First-principles data

r2SCAN gives Ti3MoC4 (R-3m) a formation energy of -0.75 eV per atom.
strained cells' levels (r2SCAN, without spin-orbit coupling) gives bismuth sulphide (P-3m1) (temperature: 300, bands: hse06, carriers: electrons, doping: 19) an electrons' deformation potential of 4.4 eV.
r2SCAN gives Cs2LuF5 (Imm2) (remark: without LO-TO splitting) a highest zone-center phonon of 442 cm⁻¹.
r2SCAN+rVV10 with independent particles and r2SCAN+rVV10's gap, at long wavelengths gives KMg4As3 (R-3m) a long-wave birefringence by independent particles of 0.042 and a long-wave refractive index by independent particles of 2.71.
HSE06 predicts that KSrAs (P63/mmc) has a calculated least direct gap of 1.15 eV, a density of 3.70 g/cm³ and an energy above competing phases of 46 meV/atom.
r2SCAN+rVV10 predicts that AgSn4Te4I (P3m1) has a density of 6.22 g/cm³ and a cohesive energy of 3.11 eV/atom.
r2SCAN gives NaLaCu2As2 (Pnnm) a density of 5.84 g/cm³, an energy above competing phases of 8 meV/atom, a cohesive energy of 3.88 eV/atom and a states at Fermi level of 0.05 per eV per atom.
r2SCAN gives In2Ga4O9 (P-3c1) a density-of-states mass of the electrons of 0.23 mₑ, an electron mass in the lightest direction of 0.23 mₑ, an electron mass in the heaviest direction of 0.23 mₑ, an electrons' distance to the next band at their edge of 1.90 eV, a density-of-states mass of the holes of 13.05 mₑ and a hole mass in the lightest direction of 3.37 mₑ.